Simulation summary

Q: What does r²SCAN+rVV10 give for a shorted capacitor of wurtzite Al0.67Sc0.33N (0001) between Al(111) electrodes (8 cation planes thick, ordered alloy with zigzag chains of the rarer cation, fcc Al strained to fit the film, abrupt single-domain model, with 1/3 N removed and 1/3 O added for each outermost cation at its top interface, polarized away from the top interface, at the interface that the polarization points away from) (remark: not checked against measurements)?
A: The distance from the film's outermost cations to the electrode's first plane is 2.83 Å, the buckling of the electrode's first plane is 0.74 Å, the Bader charge of the nearer half of the electrode is 3.20 e/nm², the mean Bader charge of the film's outermost N is -2.30 e, the mean Bader charge of the film's outermost O is -1.64 e and the greatest height of the film's N beyond its outermost cations is 0.56 Å.

Q: What does r²SCAN+rVV10 give for a Pca2_1 HfO2(001) ferroelectric capacitor with Si-terminated NiSi2(001) electrodes under short-circuit boundary conditions (8 cation planes thick, fluorite-type NiSi2 strained to fit the film, abrupt single-domain model, polarization counted from cubic fluorite, at the interface that the polarization points toward) (remark: not checked against measurements; the electrode is strained by up to 6.7%; an electrode reconstructed)?
A: The distance from the film's outermost cations to the electrode's first plane is 2.26 Å, the buckling of the electrode's first plane is 0.04 Å, the Bader charge of the nearer half of the electrode is 1.52 e/nm², the mean Bader charge of the film's outermost O is -1.48 e and the greatest height of the film's O beyond its outermost cations is 0.55 Å.

Task: estimate the r²SCAN+rVV10 result for a wurtzite-phase Al0.67Sc0.33N (0001) layer between two grounded C-terminated TiC (111) contacts (8 cation planes thick, ordered alloy with zigzag chains of the rarer cation, rock-salt TiC strained to fit the film, single domain, at the interface that the polarization points away from) (remark: not checked against measurements; the electrode is strained by up to 7.1%; an electrode reconstructed; an interface reacted).
Answer: distance from the film's outermost cations to the electrode's first plane 1.50 Å, buckling of the electrode's first plane 1.22 Å, Bader charge of the nearer half of the electrode 0.22 e/nm², mean Bader charge of the film's outermost N -1.83 e and greatest height of the film's N beyond its outermost cations 2.36 Å

Q: What does r²SCAN+rVV10 give for a short-circuited Mo(110)/Hf0.5Zr0.5O2(001)/Mo(110) capacitor with a polar Pca2_1 film (8 cation planes thick, ordered alloy, bcc Mo strained to fit the film, abrupt single-domain model, polarization counted from cubic fluorite, with Nb in place of all the outermost cations and 1/2 O added for each outermost cation at its top interface, polarized away from the top interface, at the interface that the polarization points away from) (remark: not checked against measurements; the film reconstructed here)?
A: The distance from the film's outermost cations to the electrode's first plane is 2.72 Å, the buckling of the electrode's first plane is 0.34 Å, the Bader charge of the nearer half of the electrode is 5.08 e/nm², the mean Bader charge of the film's outermost O is -1.16 e and the greatest height of the film's O beyond its outermost cations is 1.40 Å.

Q: What does r²SCAN+rVV10 give for a shorted capacitor of polar (Pca21) Hf0.5Zr0.5O2 (001) between W(110) electrodes (8 cation planes thick, ordered alloy, bcc W strained to fit the film, abrupt single-domain model, polarization counted from cubic fluorite, with 1/6 O added for each outermost cation at its top interface, polarized toward the top interface, at the interface that the polarization points toward) (remark: not checked against measurements)?
A: The distance from the film's outermost cations to the electrode's first plane is 2.60 Å, the buckling of the electrode's first plane is 0.38 Å, the Bader charge of the nearer half of the electrode is 1.10 e/nm², the mean Bader charge of the film's outermost O is -1.26 e and the greatest height of the film's O beyond its outermost cations is 1.17 Å.

Q: What does r²SCAN+rVV10 give for a shorted capacitor of wurtzite AlN (0001) between Ir(001) electrodes (8 cation planes thick, fcc Ir strained to fit the film, abrupt single-domain model, at the interface that the polarization points toward) (remark: not checked against measurements)?
A: The distance from the film's outermost cations to the electrode's first plane is 2.47 Å, the buckling of the electrode's first plane is 0.06 Å, the Bader charge of the nearer half of the electrode is -6.35 e/nm², the mean Bader charge of the film's outermost N is -2.37 e and the greatest height of the film's N beyond its outermost cations is -0.61 Å.

Q: What does r²SCAN+rVV10 give for the Mo(110)/w-Al0.67Sc0.33N(0001)/Mo(110) capacitor in short circuit (8 cation planes thick, ordered alloy with zigzag chains of the rarer cation, bcc Mo strained to fit the film, abrupt single-domain model, with 1 N added for each outermost cation at its top interface, polarized away from the top interface, at the interface that the polarization points away from) (remark: not checked against measurements; an electrode reconstructed)?
A: The distance from the film's outermost cations to the electrode's first plane is 3.14 Å, the buckling of the electrode's first plane is 1.45 Å, the Bader charge of the nearer half of the electrode is 15.87 e/nm², the mean Bader charge of the film's outermost N is -1.63 e and the greatest height of the film's N beyond its outermost cations is 4.11 Å.

Q: What does r²SCAN+rVV10 give for a shorted metal-ferroelectric-metal structure of Pca2_1 Hf0.5Zr0.5O2(111) with W-terminated WN(0001) as top and bottom electrodes (6 cation planes thick, ordered alloy, NiAs-type WN strained to fit the film, abrupt single-domain model, polarization counted from cubic fluorite, at the interface that the polarization points toward) (remark: not checked against measurements)?
A: The distance from the film's outermost cations to the electrode's first plane is 2.79 Å, the buckling of the electrode's first plane is 0.17 Å, the Bader charge of the nearer half of the electrode is 0.12 e/nm², the mean Bader charge of the film's outermost O is -1.30 e and the greatest height of the film's O beyond its outermost cations is 1.20 Å.

Q: What does r²SCAN+rVV10 give for a short-circuited VN(001)/wurtzite AlN(0001)/VN(001) capacitor (8 cation planes thick, rock-salt VN strained to fit the film, abrupt single-domain model, at the interface that the polarization points away from) (remark: not checked against measurements; the electrode is strained by up to 7.3%; an electrode reconstructed)?
A: The distance from the film's outermost cations to the electrode's first plane is 2.86 Å, the buckling of the electrode's first plane is 0.81 Å, the Bader charge of the nearer half of the electrode is 0.57 e/nm², the mean Bader charge of the film's outermost N is -2.23 e and the greatest height of the film's N beyond its outermost cations is 0.67 Å.

Task: estimate the r²SCAN+rVV10 result for a shorted capacitor of tetragonal (P4mm) BaTiO3 (001) between TiN(001) electrodes (16 cation planes thick, ending in TiO2 below and BaO above, rock-salt TiN strained to fit the film, abrupt single-domain model, polarized toward the top interface, at the interface that the polarization points toward) (remark: not checked against measurements; the electrode is strained by up to 6.1%).
Answer: distance from the film's outermost cations to the electrode's first plane 2.90 Å, buckling of the electrode's first plane 0.37 Å, Bader charge of the nearer half of the electrode -0.52 e/nm², mean Bader charge of the film's outermost O -1.28 e and greatest height of the film's O beyond its outermost cations -0.01 Å

Task: estimate the r²SCAN+rVV10 result for a short-circuited Ru(0001)/Hf0.5Zr0.5O2(001)/Ru(0001) capacitor with a polar Pca2_1 film (8 cation planes thick, ordered alloy, hcp Ru strained to fit the film, abrupt single-domain model, polarization counted from cubic fluorite, at the interface that the polarization points away from) (remark: not checked against measurements; the electrode is strained by up to 5.9%).
Answer: distance from the film's outermost cations to the electrode's first plane 3.04 Å, buckling of the electrode's first plane 0.15 Å, Bader charge of the nearer half of the electrode 1.95 e/nm², mean Bader charge of the film's outermost O -1.20 e and greatest height of the film's O beyond its outermost cations 1.32 Å

Q: What does r²SCAN+rVV10 give for a shorted capacitor of wurtzite Al0.75Y0.25N (0001) between N-ended NbN(111) electrodes (8 cation planes thick, ordered alloy with zigzag chains of the rarer cation, rock-salt NbN strained to fit the film, abrupt single-domain model, at the interface that the polarization points toward) (remark: not checked against measurements; the electrode is strained by up to 7.4%; an electrode reconstructed)?
A: The distance from the film's outermost cations to the electrode's first plane is 2.01 Å, the buckling of the electrode's first plane is 0.31 Å, the Bader charge of the nearer half of the electrode is -4.44 e/nm², the mean Bader charge of the film's outermost N is -2.27 e and the greatest height of the film's N beyond its outermost cations is -0.40 Å.

Task: estimate the r²SCAN+rVV10 result for a shorted capacitor of wurtzite Al0.67Sc0.33N (0001) between Co-ended CoAl(001) electrodes (8 cation planes thick, ordered alloy with zigzag chains of the rarer cation, CsCl-type CoAl strained to fit the film, abrupt single-domain model, at the interface that the polarization points toward) (remark: not checked against measurements).
Answer: distance from the film's outermost cations to the electrode's first plane 1.71 Å, buckling of the electrode's first plane 0.28 Å, Bader charge of the nearer half of the electrode -3.96 e/nm², mean Bader charge of the film's outermost N -2.16 e and greatest height of the film's N beyond its outermost cations -0.34 Å

Q: What does r²SCAN+rVV10 give for a tetragonal P4mm PbTiO3(001) ferroelectric capacitor with Cr(001) electrodes under short-circuit boundary conditions (17 cation planes thick, ending in PbO, bcc Cr strained to fit the film, abrupt single-domain model, at the interface that the polarization points away from) (remark: not checked against measurements)?
A: The distance from the film's outermost cations to the electrode's first plane is 2.50 Å, the buckling of the electrode's first plane is 0.39 Å, the Bader charge of the nearer half of the electrode is 3.38 e/nm², the mean Bader charge of the film's outermost O is -1.16 e and the greatest height of the film's O beyond its outermost cations is 0.60 Å.

Task: estimate the r²SCAN+rVV10 result for the Pt(111)/w-Al0.67Sc0.33N(0001)/Pt(111) capacitor in short circuit (8 cation planes thick, ordered alloy with zigzag chains of the rarer cation, at +1% biaxial strain, fcc Pt strained to fit the film, abrupt single-domain model, at the interface that the polarization points toward) (remark: not checked against measurements).
Answer: distance from the film's outermost cations to the electrode's first plane 2.38 Å, buckling of the electrode's first plane 0.17 Å, Bader charge of the nearer half of the electrode -5.10 e/nm², mean Bader charge of the film's outermost N -2.17 e and greatest height of the film's N beyond its outermost cations -0.40 Å

Task: estimate the r²SCAN+rVV10 result for a shorted capacitor of wurtzite Al0.67Sc0.33N (0001) between Ti-ended TiN(111) electrodes (8 cation planes thick, ordered alloy with zigzag chains of the rarer cation, rock-salt TiN strained to fit the film, abrupt single-domain model, with 1/3 N removed for each outermost cation at its top interface, polarized toward the top interface, at the interface that the polarization points toward) (remark: not checked against measurements; the electrode is strained by up to 5.6%).
Answer: distance from the film's outermost cations to the electrode's first plane 2.52 Å, buckling of the electrode's first plane 0.20 Å, Bader charge of the nearer half of the electrode 0.70 e/nm², mean Bader charge of the film's outermost N -2.31 e and greatest height of the film's N beyond its outermost cations -0.73 Å